Simulation summary

At the r²SCAN level, Mg3PtAg2 in #123 shows a principal EFG component Vzz at the Pt site of 2.74 ×10²¹ V/m² and an electric field gradient asymmetry η at the platinum nucleus of 0.00.
At the r2SCAN+rVV10 with HSE06 band edges level, manganese at the scandium position in Rb2YScTe4 in #10 (in the growth limit that most favours this defect) shows a formation energy (charge +1, Fermi level at VBM) of 0.87 eV and a formation energy (charge 0, Fermi level at VBM) of 0.94 eV.
According to r²SCAN, 197Au Mössbauer spectroscopy of La11Ag9Au4 in #65 has an Au quadrupole splitting of 1.97 mm/s, a principal EFG component Vzz at the Au site of 18.3 ×10²¹ V/m² and an electric field gradient asymmetry η at the gold nucleus of 0.32.
At the r²SCAN level, the aluminum-lanthanum pair (Al_Si–La_Hf) in HfSiO4 in #141 (remark: Al_Si–La_Hf can rearrange into a lower defect) shows an acceptor ionization energy (1−/0) of 0.13 eV.
At the r2SCAN+rVV10 with HSE06 band edges level, Bi2Te2S(0001) grown on monoclinic HfZrO4(001) [ferroelectric hafnia (100)] (remark: this method missed its lab check) shows a conduction band offset (film relative to the substrate) of -2.79 eV.
At the r²SCAN level, the 193Ir Mössbauer spectrum of LaScHfIr2 in I-4m2 shows an Ir quadrupole splitting of -4.34 mm/s, a principal EFG component Vzz at the Ir site of -28.1 ×10²¹ V/m² and an electric field gradient asymmetry η at the iridium nucleus of 0.09.
According to r²SCAN, a-Nb2O5/ML WS2 (remark: a learned potential made the glass; this method failed its lab check) has a ρ (insulator) of 3.874 g/cm3 and a relative permittivity of the insulating film at optical frequencies of 4.144.
At the r²SCAN level, ordered Hf0.5Zr0.5Au2 in #123 shows a modulus of the zirconium nuclear quadrupole coupling e²Qq/h of 1.14 MHz and a maximum zirconium nuclear quadrupole resonance (NQR) frequency of 0.342 MHz.